First-principles data

formula; symmetry; functional; remark; result
Mg4Li3NaF12; Im-3; r2SCAN; -; E_f -3.5 eV atom⁻¹
Cu3O2Cl2; P-1; HSE06; -; theoretical direct band gap 2.88 eV
Cu2Pd3Zr2; C2/m; r2SCAN; -; "Bader partial charge averaged over Zr sites 1.64 e; Bader partial charge averaged over Pd sites -0.75 e; Bader partial charge averaged over Cu sites -0.51 e"
Cu2PdSr8; C2/m; r2SCAN+rVV10; -; "distance between nearest copper atoms 2.43 Å; Sr–Pd nearest-neighbor distance 2.95 Å; Sr–Cu nearest-neighbor distance 3.12 Å"
Ru2NdBa3O9; P6_3/m; HSE06; 4f levels left out; theoretical band-gap energy 1.5 eV
PtNiY; P-62m; r2SCAN; -; "mean Bader basin volume V_Bader of Y 14.3 Å³; mean Bader basin volume V_Bader of Ni 15.1 Å³; mean Bader basin volume V_Bader of Pt 22.9 Å³"
C11H7N5; Cc; HSE06; -; theoretical band-gap energy 3.7 eV
Ca2YbSb2; P-3m1; r2SCAN+rVV10; -; "DOS effective mass md* of the conduction band 1.1 m_0; effective density of states in the conduction band at 300 K 2.9e+19 per cm³; energy separation between the two lowest conduction bands 0.71 eV; hole mass 12 m_0; DOS effective mass m*_DOS (holes) 5.2 m_0; 300 K effective density of valence-band states NV 3e+20 per cm³"
KRuF6; R-3m; r2SCAN; -; largest magnetic moment from the spin density integrated over an atomic sphere 1.62 μ_B
Y2Rh4In3; Cmce; r2SCAN; -; atomic volume 19 Å³ per atom
Sc5Ir2Ga5; Immm; r2SCAN; -; ρλ along the worst axis 33.4 ×10⁻¹⁶ Ω m²
C15H19NO4S; P2_1; r2SCAN+rVV10; -; "per-atom electron population of the occupied C(2p) states 2.7; occupied C 2p band centre relative to the VBM -4.82 eV; per-atom electron population of the occupied H(1s) states 0.6; occupied H 1s band centre relative to the VBM -5.03 eV; per-atom electron population of the occupied O(2p) states 4.6; occupied O 2p band centre relative to the VBM -4.04 eV"